Calculated properties

formula  symmetry  case  theory  remark  result
BiAl2As(101) slab  I-42d, no. 122  top layer half a plane of Al, then Bi  r²SCAN+rVV10  -  energy of occupied surface states above the valence band maximum 0.71 eV; onset of empty surface states below the bulk CB edge 0.21 eV; scalar surface stress ½ Tr f (positive if tensile) 0.7 N/m
VTaCa2O6(010) slab  P21/c, no. 14  top layer 2 O, then Ca  r²SCAN+U  -  energy of occupied surface states above the valence band maximum 0.39 eV; scalar surface stress ½ Tr f (positive if tensile) 0.6 N/m
kagome-staircase nickel orthovanadate(010) slab  -  top layer half a plane of NiO2, then NiVO2  r²SCAN+U  -  energy of occupied surface states above the valence band maximum 0.37 eV; onset of empty surface states below the bulk CB edge 0.14 eV; scalar surface stress ½ Tr f (positive if tensile) 1.0 N/m
NbCrCa2O6(010) slab  P21/c, no. 14  top layer 2 O, then Ca  r²SCAN+U  -  energy of occupied surface states above the valence band maximum 0.72 eV; scalar surface stress ½ Tr f (positive if tensile) 0.5 N/m
Ti5CaO11(110) slab  Pnma, no. 62  top layer O, then half a plane of Ti, 3 O, Ti, O, CaO2, Ti, half a plane of Ti, O, 2 O, Ti and O  r2SCAN  -  energy of occupied surface states above the valence band maximum 0.74 eV; scalar surface stress ½ Tr f (positive if tensile) 3.9 N/m
zinc citrate dihydrate (C12H14O16Zn3)  P-1, no. 2  (100) surface, top layer ZnO, then H  r²SCAN+rVV10  -  energy of occupied surface states above the valence band maximum 0.31 eV; scalar surface stress ½ Tr f (positive if tensile) 0.1 N/m
BiGdO3(010) slab  Cm, no. 8  top layer Gd, then 2 O  r2SCAN  -  energy of occupied surface states above the valence band maximum 0.19 eV; scalar surface stress ½ Tr f (positive if tensile) 1.3 N/m
AlF3  Pm-3m  (110) surface, ending in half a plane of F over AlF  r2SCAN  -  energy of occupied surface states above the valence band maximum 2.09 eV; scalar surface stress ½ Tr f (positive if tensile) -1.0 N/m
SrNdCuS3  Pnma  (001) surface, ending in Sr over S  r2SCAN  4f levels left out  energy of occupied surface states above the valence band maximum 0.22 eV; scalar surface stress ½ Tr f (positive if tensile) -0.9 N/m
WTiCoO6(0001) slab  P-31c, no. 163  top layer half a plane of Co, then 3 O  r²SCAN+U  -  energy of occupied surface states above the valence band maximum 0.26 eV; scalar surface stress ½ Tr f (positive if tensile) -2.5 N/m
scheelite-type hafnium germanate(101) slab  -  top layer HfO, then O  r2SCAN  -  energy of occupied surface states above the valence band maximum 0.49 eV; onset of empty surface states below the bulk CB edge 0.35 eV; scalar surface stress ½ Tr f (positive if tensile) 1.1 N/m
AlGaO3(010) slab  Pna21, no. 33  top layer half a plane of O, then half a plane of O, Al, Ga2AlO3, O, O, Ga2AlO3, Al and 2 O  r2SCAN  -  energy of occupied surface states above the valence band maximum 0.93 eV; onset of empty surface states below the bulk CB edge 0.96 eV; scalar surface stress ½ Tr f (positive if tensile) 1.7 N/m
Cr4GaAgS8(110) slab  F-43m, no. 216  top layer S (out of CrS), then Cr (out of CrS), S, AgGaCr2S4, S and CrS  r2SCAN  -  energy of occupied surface states above the valence band maximum 0.19 eV; onset of empty surface states below the bulk CB edge 0.28 eV; scalar surface stress ½ Tr f (positive if tensile) 0.3 N/m
cubic trisodium hexahydroaluminate(100) slab  -  top layer H, then 2 Na and, on the other side, top layer NaAlH4, then H  r2SCAN  -  energy of occupied surface states above the valence band maximum 0.13 eV; average of the principal surface stresses (mean of both faces, tension positive) 0.5 N/m
Gd2IrO6  P212121  (001) surface, ending in O over O, O and Ir  r2SCAN  -  energy of occupied surface states above the valence band maximum 0.69 eV; scalar surface stress ½ Tr f (positive if tensile) -0.1 N/m
RuSeS(110) slab  P213, no. 198  top layer S, then Ru2SeS  r2SCAN  -  energy of occupied surface states above the valence band maximum 0.24 eV; onset of empty surface states below the bulk CB edge 0.25 eV; scalar surface stress ½ Tr f (positive if tensile) 0.1 N/m